{"formula": "zinc blende ZnS with Cd on 50% of the cation sites", "case": "stress-free, one quasi-random Zn24Cd24S48 cell", "xc": "HSE06 on r²SCAN+rVV10 geometries", "remark": "not checked against measurements", "valence band edge relative to the wurtzite VBM, with levels aligned at the anions [eV]": -0.02, "conduction-band offset relative to the wurtzite phase, aligned at the anions [eV]": -0.07}
{"formula": "h-boron nitride", "case": "H-Si pair (H_i–Si_B), at the measured lattice, charge 0, atom: Si with 1 H at 1.44 Å and 3 N at 1.68 Å, part of the defect", "xc": "HSE06 ΔSCF on r²SCAN geometries", "remark": "such values missed their lab check; the frozen core may make Si's shifts 10 to 20% too large", "Si 2p core-level binding energy shift relative to substitutional Si on the B site in charge state +1 [eV]": -2.25}
{"formula": "θ-alumina", "case": "Hf-for-Al substitution, Al site in a shell of 6 O, mean radius 1.93 Å, charge states 0 and -1 with net moments of 1 μB and 0 μB respectively", "xc": "HSE06 hybrid DFT", "remark": "such values missed their lab check", "relaxation energy in charge state 0, from the equilibrium geometry of charge state -1 [eV]": 1.73, "dimensionless Huang–Rhys coupling constant S for the defect relaxing in charge state 0 from its charge -1 geometry": 43, "energy of the effective phonon mode at charge 0, 1D configuration coordinate for the 0/-1 transition [meV]": 35, "relaxation energy in charge state -1, from the equilibrium geometry of charge state 0 [eV]": 1.58, "dimensionless Huang–Rhys coupling constant S for the defect relaxing in charge state -1 from its charge 0 geometry": 30, "energy of the effective phonon mode at charge -1, 1D configuration coordinate for the 0/-1 transition [meV]": 46}
{"formula": "SiO2 on Si(111) (model 2)", "case": "Si dangling bond (backed by three Si, a centre of the Pb family) (charge -1; 1.2 Å into the Si from the interface; nearest its centre are Si at 0.0 Å, Si at 2.4 Å and Si at 2.4 Å) in a stack", "xc": "PBEsol on HSE06 geometries", "remark": "atoms' shifts narrowly missed their lab check; one small model of the interface", "mean initial-state Si 2p core-level shift (CLS) in binding energy due to the defect for 2 atoms at 3.9 Å from its centre [eV]": -0.37, "defect-induced Si 2p BE shift in the initial-state approximation (one atom, 4.0 Å from the defect center) [eV]": -0.35, "mean initial-state Si 2p core-level shift (CLS) in binding energy due to the defect for 2 atoms at 4.1 Å from its centre [eV]": -0.40, "mean initial-state O 1s core-level shift (CLS) in binding energy due to the defect for 2 atoms at 4.1 Å from its centre [eV]": -0.33, "defect-induced Si 2p BE shift in the initial-state approximation (one atom, 4.2 Å from the defect center) [eV]": -0.39}
{"formula": "a single In adatom on Rh(100)", "xc": "r²SCAN+rVV10", "remark": "the program warned about an electronic state", "shortest adatom–Rh bond length at the saddle point of the hop with the lowest activation energy [Å]": 2.63, "vertical distance above the clean surface's outermost atom at the saddle of the minimum-barrier hop [Å]": 2.25, "Bader charge in the transition state (TS) of the easiest hop [e]": 0.47, "magnitude of the Hirshfeld atomic spin population N↑ − N↓ of the adatom at the easiest hop's saddle point [Bohr magnetons]": 0.00}
{"formula": "hafnium at the coincidence-lattice interface between Mo(110) and bcc Ta(110)", "case": "1 solute per 0.63 nm², 9:8 surface unit cell match, twist angle 19.5°, Ta strain 1.1% and 1.1%", "xc": "DFT (PBEsol)", "remark": "not checked against measurements; an idealized interface, with no sites tried inside the Ta; an atom of the conductor has entered the other material", "ΔE_seg for the most stable segregation site, bulk Mo substitutional reference (negative = attractive) [eV]": 0.13}
{"formula": "SiO2(0001) (α-quartz, 9.7 F per nm²) after adsorbing 5.6 HF per nm²", "case": "reaction HF(g) → HF(surface, split or whole), in-plane supercell area: 1.44 nm2", "xc": "RPBE//r²SCAN+rVV10", "remark": "not checked against measurements; a rebuilt layer, which a real surface needn't reach", "cumulative average reaction energy up to this coverage, starting from zero [eV]": -0.35, "average ΔE of reaction over the coverage range from 4.2 per nm² to the present coverage [eV]": -0.40}
{"formula": "Zn(C2H5)2 adsorbed on the Pt(111) surface", "xc": "rev-vdW-DF2", "remark": "this method missed its lab check; some starts fell apart, so it may be short-lived", "adsorption energy (negative values indicate binding) [eV]": -1.57, "formation energy E_f with respect to solid zinc and gaseous CH4 and H2 [eV]": 2.17}
{"formula": "[Ru(OH)4(H2O)2](aq) + HSO4⁻(aq) + H⁺(aq) ⇌ [RuO(SO4)(H2O)4](aq) + H2O", "case": "ligand, in any protonation state: sulfate", "xc": "r²SCAN-D4/SMD//B3LYP-D4 with no outer waters and a literature proton hydration energy", "remark": "not checked against measurements, and ωB97M-V/SMD's mean absolute error on binding constants is 9.3 log units", "log_10 K (25 °C)": 6.3}
{"formula": "Cu3Al", "sg": "Pmmn", "case": "substrate-free layer, 1.16 nm thick, parallel to the (010) plane, 9 atomic planes, both surfaces terminated by mixed Al-Cu layers, b longer than a, at 300 K, conduction along [001]", "xc": "r2SCAN meta-GGA", "remark": "not checked against measurements", "ballistic conductance per unit width at E − E_F = -0.2 eV [G₀/nm]": 13.7, "ballistic conductance per unit width at E − E_F = -0.1 eV [G₀/nm]": 13.9, "ballistic conductance per unit width at E − E_F = +0.1 eV [G₀/nm]": 11.0, "ballistic conductance per unit width at E − E_F = +0.2 eV [G₀/nm]": 11.6}
{"formula": "clean Cu(110) surface after addition of 5.6 Br/nm²", "case": "recoil ejection of Br from the surface, 0.72 nm² slab at 0 K, outermost Br launched along the outward normal, 2 bonds to substrate Cu", "xc": "r²SCAN molecular dynamics", "remark": "not checked against measurements", "estimated outward translational energy of the desorbed Br atom after a recoil of 3.989 eV [eV]": 0.18, "estimated outward translational energy of the desorbed Br atom after a recoil of 5.014 eV [eV]": 1.31}
{"formula": "one Si atom on free-standing monolayer 1H-WSe2 with two Se vacancies, one in each face and as close as they can be", "case": "where the atom lands", "xc": "r²SCAN+rVV10", "highest harmonic wavenumber of the guest with the sheet frozen [1/cm]": 420, "2nd highest harmonic vibrational frequency of the guest (sheet fixed) [1/cm]": 419, "ω_harm of the guest (3rd highest mode, frozen sheet) [1/cm]": 350}
{"formula": "ZrO2 (polar orthorhombic Pca2₁) doped with Ba on 6.25% of the cation sublattice and charge-balanced by vacancies on 3.12% of O sites", "case": "(111) film, equibiaxial strain 0%, one SQS realization (Zr30Ba2O62), lowest unconstrained path found for polarization switching in 32 f.u.", "xc": "DFT (PBEsol)", "remark": "not checked against measurements", "ferroelectric switching energy barrier [meV per formula unit]": 24.5}
{"formula": "amorphous In-Ga-Zn-O (In:Ga:Zn = 2:1:3)", "case": "In atom (neighbours O at 2.09, 2.13, 2.22, 2.26 and 2.33 Å; H at 1.92 Å; nearest metal Zn at 2.92 Å; 1.92 Å from the defect) at interstitial H (charge -1; as H on metal; nearest metals In at 1.9 Å, In at 2.0 Å, In at 3.0 Å, Zn at 3.5 Å and Zn at 3.6 Å)", "xc": "HSE06 on r²SCAN geometries", "remark": "such values missed their lab check, which had only other elements; a learned potential made the glass; usually not the lowest form at this charge; includes a lasting rearrangement of the glass", "¹¹⁵In quadrupolar coupling constant C_Q [MHz]": 128, "electric field gradient asymmetry parameter": 0.86}
{"formula": "amorphous In-Ga-Zn-O (In:Ga:Zn = 1:3:2)", "case": "O atom (neighbours Zn at 1.89 Å (which has 3 O), Zn at 1.96 Å (4 O), Zn at 2.00 Å (4 O), Zn at 2.10 Å (4 O); 2.46 Å from the defect) at an O vacancy (charge +2; the missing O was bonded to 1 In, 1 Ga and 2 Zn; nearest metals Ga at 1.9 Å, Zn at 2.3 Å, Zn at 2.3 Å, In at 2.8 Å and Zn at 3.4 Å)", "xc": "r²SCAN ΔSCF", "remark": "not checked against measurements; a learned potential made the glass; without the cell's charged background, about 0.2 eV higher per unit of positive charge", "O 1s core-level shift (CLS) from the mean O binding energy in the pristine film [eV]": 0.00}
{"formula": "amorphous In-Ga-Zn-O (In:Ga:Zn = 3:1:2)", "case": "O atom (of a hydroxyl; neighbours Zn at 2.09 Å (which has 5 O), In at 2.21 Å (6 O), In at 2.39 Å (6 O); H at 0.972 Å; 0.97 Å from the defect) at interstitial H (charge -1; as a hydroxyl; nearest metals In at 2.5 Å, In at 2.6 Å, Zn at 2.6 Å, Zn at 2.7 Å and Zn at 2.7 Å)", "xc": "LAK on r²SCAN geometries", "remark": "such values missed their lab check; a learned potential made the glass; metals trap two of the electrons, and in HSE06 such forms are almost never as stable as charge +1; includes a lasting rearrangement of the glass", "¹⁷O NMR quadrupolar coupling parameter C_Q [MHz]": -5.94, "electric field gradient asymmetry parameter": 0.70}
{"formula": "monoclinic gallium oxide", "case": "vacancy-Ca pair (V_Ga–Ca_Ga), 4-fold O-coordinated Ga site (mean distance 1.84 Å) and 6-fold O-coordinated Ga site (mean distance 2.00 Å), total magnetic moment 2 μB for q = 0 and 1 μB for q = -1", "xc": "r²SCAN + one-dimensional multiphonon theory with HSE06 coupling", "remark": "the same atoms are lower as another defect; the spin is unsure; the host also self-traps holes; from an extrapolated curve; near or past the s-wave limit, so it only shows fast capture; depends on where the coupling is taken; such values missed their lab check badly, and real capture can be far faster", "hole capture cross section by direct multiphonon emission at 300 K for the defect in charge state -1 [cm²]": 2.2e-13}
{"formula": "IGZO", "sg": "P2/m", "case": "O-W pair (O_i–W_In), with an ordered cation distribution, In sublattice site surrounded by 6 O at 2.19 Å on average, net spin moment 1 μB when the charge is +2 and 0 μB when it is +1, in a metastable geometry when it is +2", "xc": "r2SCAN meta-GGA", "remark": "one charge is never the lowest (negative U); one charge would lose its carrier to a band; this method missed its lab check", "ε(2+/1+) − E_v [eV]": -0.35, "E_c − ε(2+/1+) [eV]": 2.14}
{"formula": "amorphous In-Ga-O with In:Ga = 1:5", "case": "Ga atom (bonded to 4 O; 2.67 Å from the defect) at interstitial H (charge -1; as H on metal; nearest metals Ga at 1.6 Å, Ga at 1.7 Å, Ga at 2.7 Å, Ga at 3.1 Å and Ga at 3.1 Å)", "xc": "HSE06 on r²SCAN geometries", "remark": "such values missed their lab check; a learned potential made the glass; usually not the lowest form at this charge", "C_Q (e²qQ/h) of ⁷¹Ga [MHz]": 18.2}
{"formula": "bare Mo(211)", "case": "recoil ejection of Mo from the surface, kick along the outward normal to the Mo atom, which has 12 Mo-Mo bonds to the surface and lies 1.05 Å below the highest atom, 0.97 nm² cell at 0 K, one trajectory after a recoil of 9.333 eV", "xc": "r²SCAN molecular dynamics", "net potential-energy increase ΔE_p after 13.67 fs [eV]": 1.24, "net potential-energy increase ΔE_p after 25.2 fs [eV]": 2.35, "net potential-energy increase ΔE_p after 40.13 fs [eV]": 3.10, "net potential-energy increase ΔE_p after 53.23 fs [eV]": 3.67, "net potential-energy increase ΔE_p after 70.12 fs [eV]": 4.69, "net potential-energy increase ΔE_p after 89.11 fs [eV]": 5.73}
{"formula": "zircon-type hafnium silicate", "case": "vacancy-Ti pair (V_O–Ti_Hf), charge-state-specific ground-state geometry", "xc": "HSE06 hybrid DFT", "remark": "not checked against measurements", "charge-state +1 relaxation volume, Fermi level pinned to the valence band edge [Å^3]": 0.0, "trace of the relaxation volume tensor for q = +1, E_F at the CBM [Å^3]": 3.9}
{"formula": "C2H2 adsorbed on Si-terminated ZrSi2(021) (axes c < a < b)", "xc": "r²SCAN+rVV10//rev-vdW-DF2", "remark": "the same calculation in rev-vdW-DF2 missed its lab check", "adsorption energy (negative values indicate binding) [eV]": -2.76, "formation energy with CH4(g) and H2(g) as reference states [eV]": 2.15}
{"formula": "bare GaN(10-10)", "case": "recoil ejection of N from the surface, kick along the outward normal to the N atom, which has 4 N-Ga bonds to the surface and lies 0.91 Å below the highest atom, 0.99 nm² cell at 0 K", "xc": "RPBE on r²SCAN geometries", "remark": "not checked against measurements", "vertical dissociation energy for removing a neutral nitrogen atom at fixed geometry [eV]": 7.48}
{"formula": "near-interface Si-N bond (regular, non-defective) in Si3N4 on polar-face Al0.25Ga0.75N", "case": "1.1 Å into the amorphous Si3N4 from interface 2, the N face, (000-1), of Al0.25Ga0.75N against Si3N4, total charge 0, reaction: Si-N + H2O → Si-OH + H-N", "xc": "r2SCAN meta-GGA", "remark": "one path at one site in one model; the bonds that change differ from those named; an end point may not be fully relaxed; may include a change elsewhere in the stack; the path dips below its end; not checked against measurements", "final-state energy relative to the isolated neutral site and gas-phase H2O [eV]": -0.22}